Within DFT (r2SCAN), an O vacancy near the interface of orthorhombic HfO2(100) on amorphous Al2O3 (3.9 Å into the amorphous Al2O3 from interface 2, at a site bonded to 3 Al) (remark: one site in one model; shallow levels aren't counted; a nearby site is lower; a lower state of another sort isn't counted; includes a wider rearrangement of the stack; a lower structure may be missing) is found to have a stable charge state with the Fermi level at the VBM of orthorhombic HfO2 of 2 e and a lowest-energy charge state with the Fermi level at the conduction-band minimum of orthorhombic HfO2 of 0.00 e.